Crystal; Space group; experiment; Method; Compression modulus [GPa]
cubic scandium(III) oxide; Ia-3; bulk modulus = 154 GPa; r²SCAN; 182